Calculated properties

WS8Cl6 [P-1] by r²SCAN+rVV10 => shear modulus 7.7 GPa, Young's modulus (Y) 19.0 GPa, Poisson ratio 0.23, volumetric mass density 2.88 g/cc, K 11.6 GPa, AU 0.31
Be2Se3Zn [Cc] by r2SCAN meta-GGA => hole effective mass at 5° from the normal to the ab plane 0.37 m_e, hole band mass in a direction inclined at 5° to [100] 0.85 m_e, hole effective mass along b 1.1 m_e
C5H9NO6S [P-1] by r²SCAN with spin–orbit coupling => hole-band spin splitting 0.00 meV, valence-band spin-splitting constant 0.00 eV Å, spin-orbit-induced spin splitting in the conduction band 0.00 meV, linear spin-splitting coefficient of the conduction band 0.00 eV Å
AuSeSn4Te2 [P2/m] by r²SCAN+rVV10 => free-carrier plasma energy without interband screening 5.18 eV, minimum principal-axis bare plasma energy ħω_p,min 4.93 eV, energy of the lowest plasmon mode 14.90 eV, negative of the ratio of the real to the imaginary part of the permittivity at 633 nm 0.34, solar absorptance at zero transmittance 30 %, visible light transmittance of a 10 nm film 15 %
AtCl5Rb6 [C2/m] by r²SCAN with spin–orbit coupling => r2SCAN gap with SOC 3.84 eV
Ag2Ba4Pt [C2/m] by r2SCAN meta-GGA => principal component of the electric field gradient at the silver site 7.00 ×10²¹ V/m², ηQ(Ag) 0.36
ZrPt5 [Cmmm] by r2SCAN meta-GGA => zirconium 4d occupation number per atom 2.9, barycentre of the filled part of the Zr 4d band referenced to the Fermi energy -3.82 eV, platinum 5d occupation number per atom 9.0, barycentre of the filled part of the Pt 5d band referenced to the Fermi energy -3.47 eV
MoSi2-type AlAu2 by r2SCAN meta-GGA => gold 5d occupation number per atom 9.6, barycentre of the filled part of the Au 5d band referenced to the Fermi energy -5.27 eV, aluminum 3p occupation number per atom 2.4, barycentre of the filled part of the Al 3p band referenced to the Fermi energy -4.77 eV
Al2Co3Si [P4/mmm] by r2SCAN meta-GGA => average net Bader charge per Co atom -1.51 e, average net Bader charge per Al atom 2.05 e, average net Bader charge per Si atom 0.42 e
L21 CrFe2Ga by r2SCAN meta-GGA => ε′(633 nm) 2.5, imaginary part of the dielectric function at 633 nm 26
Co6GaTi5 [Immm] by r2SCAN meta-GGA => elastic constant C11 302 GPa, elastic constant C12 107 GPa, elastic constant C13 94.1 GPa, elastic constant C22 272 GPa, elastic constant C23 113 GPa, elastic constant C33 298 GPa
Sn2V3W3 [R32] by r2SCAN meta-GGA => interband contribution to ε2 at 0.5 eV 49, interband contribution to ε2 at 0.75 eV 45, interband contribution to ε2 at 1 eV 36, interband contribution to ε2 at 1.25 eV 37, interband contribution to ε2 at 1.5 eV 37, interband contribution to ε2 at 2 eV 32